| formula | system | theory | remark | anharmonic frequency (Morse estimate) [cm^-1] |
|---|---|---|---|---|
| (101) surface of α-cristobalite SiO2 with 4.9 Q³ silanols/nm² | band of the O-H stretch of hydrogen-bonded OH bonded to Si (the lower in wavenumber of 2 such; one mode per cell) at the reacting site after the step O-MoCl4* + H2O → O-MoCl3(OH)* + HCl (earlier: MoCl5 binds at O-H and loses Cl as HCl), computational cell 1.6 nm² in area | r2SCAN+rVV10 | such values missed their lab check in r2SCAN+rVV10; the product may have lower forms; rough for a hydrogen-bonded group | 3367 |